| formula | space group | system | method | remark | result |
|---|---|---|---|---|---|
| RuY₆Sb₂ | P6̄2m, #189 | V_Y⁰ center (11-fold site), 27-atom cell | HSE06 | - | DOS near EF (about ±0.4 eV) 0.661 states/eV per atom |
| MoW₂HfSi₇As | Cmmm, #65 | far pair | r²SCAN | - | DOS near EF (about ±0.4 eV) 0.255 states/eV per atom |
| Zn₃FeY₄ | P4/mmm, #123 | Zn_Fe⁰ center, 32-atom cell | HSE06 | doubtful: the cells may be in different spin or electronic states, so their differences needn't come from the stated change | DOS near EF (about ±0.4 eV) 0.613 states/eV per atom; DOS spin polarization near EF -2.70 %; net spin magnetisation per cell 3.945 Bohr magnetons; highest spin magnetic moment among all atomic sites 2.884 Bohr magnetons |
| IrTiSi | P31m, #157 | V_Ti⁰ center, 27-atom cell | HISS | doubtful: the average over energy may be far from the value at the Fermi level itself, and can even change the other way | DOS near EF (about ±0.4 eV) 0.322 states/eV per atom |
| SnGe5Si2 | P3m1 | As substituting for Si (site 3 of 4), 25% As | PBEsol | - | DOS near EF (about ±0.4 eV) 0.195 states/eV per atom |
| Bi₂Rh₃S₂ | R3̄m, #166 | - | vdW-DF3-opt2 | - | DOS near EF (about ±0.4 eV) 0.519 states/eV per atom |
| Rh₆BSn₄ | P6₃/mmc, #194 | - | MS-B86bl | - | DOS near EF (about ±0.4 eV) 0.260 states/eV per atom |
| Al₃Ti | I4/mmm, #139 | Re_Ti center (site 1 of 2), 12.5% Re | r²SCAN | - | DOS near EF (about ±0.4 eV) 0.410 states/eV per atom |
| Mg2AgPd3Zn2 | Fmmm | - | r²SCAN | doubtful: it relaxed to a cell whose proportions differ from the given one's by over 8% | DOS near EF (about ±0.4 eV) 0.336 states/eV per atom; maximum zone-centre phonon frequency ω_max of the modelled cell 303.6 cm^-1; formation energy referenced to the P4/mmm phases of MgAg₂Zn and MgPd₂Zn 20.78 meV/atom |
| Mo12IrNiAl2 | Pmm2 | neutral N interstitial, 32-atom cell | PBEsol | - | DOS near EF (about ±0.4 eV) 0.730 states/eV per atom |
| CuRh₃Ca₂Sb₄ | C222, #21 | Cd_Ca center, 1 in 6 | HSE06 | - | DOS near EF (about ±0.4 eV) 0.396 states/eV per atom |
| MoAl5 | R-3c | Fe substituting for Al (next to 9 Al and 3 Mo), 10% Fe | r²SCAN | - | DOS near EF (about ±0.4 eV) 0.373 states/eV per atom; DOS spin polarization near EF -12.28 %; net spin magnetisation per cell 3.535 Bohr magnetons; highest spin magnetic moment among all atomic sites 2.810 Bohr magnetons |
| In₄Rh₆TiHf | Amm2, #38 | - | PBEsol | - | DOS near EF (about ±0.4 eV) 0.478 states/eV per atom; formation energy referenced to the Cmmm phases of TiRh₃In₂ and HfRh₃In₂ 4.169 meV/atom |
| CuPS | Pnma, #62 | Te_P center, 1 in 8 | optB88-vdW | - | DOS near EF (about ±0.4 eV) 0.157 states/eV per atom |
| Ba7Al4Ge9 | Fmm2 | - | PBEsol | - | DOS near EF (about ±0.4 eV) 0.350 states/eV per atom |
| Ti₂Hf₂GeSi₇ | C2, #5 | As_Ge center, 1 in 4 | rev-vdW-DF2 | - | DOS near EF (about ±0.4 eV) 0.328 states/eV per atom |
| HfMgAs₂ | R3m, #160 | Bi_As center (site 1 of 2), 1 in 32 | PBEsol | - | DOS near EF (about ±0.4 eV) 0.267 states/eV per atom |
| WTa₃ | P4/mmm, #123 | - | PBEsol | - | DOS near EF (about ±0.4 eV) 1.064 states/eV per atom; G_VRH 73.36 GPa; polycrystalline Young's modulus (Hill) 199.1 GPa; polycrystalline Poisson's ratio ν (Hill average) 0.357; longitudinal sound velocity vl (polycrystalline) 4.319 km s⁻¹; vt (polycrystal) 2.038 km s⁻¹ |
| purple gold (Al₂Au) | - | Ga_Au center, 5% Ga | PBEsol | - | DOS near EF (about ±0.4 eV) 0.278 states/eV per atom |
| AlZnLa | P4/nmm, #129 | - | r2SCAN+SOC | - | DOS near EF (about ±0.4 eV) 0.691 states/eV per atom |
| MgAu6 | P4/mmm | - | rev-vdW-DF2 | - | DOS near EF (about ±0.4 eV) 0.282 states/eV per atom |
| InZnCoZr | F4̄3m, #216 | Zn_Zr⁰ center, 32-atom cell | PBEsol | - | DOS near EF (about ±0.4 eV) 0.607 states/eV per atom; DOS spin polarization near EF -5.63 %; net spin magnetisation per cell 0.871 Bohr magnetons; highest spin magnetic moment among all atomic sites 0.341 Bohr magnetons |
| Zn₂Cu₃Ta | P4/mmm, #123 | - | SG4 | - | DOS near EF (about ±0.4 eV) 0.415 states/eV per atom |
| La8Si5As | I-4 | neutral As-on-Si antisite (site 1 of 2), 28-atom cell | r²SCAN | - | DOS near EF (about ±0.4 eV) 0.665 states/eV per atom |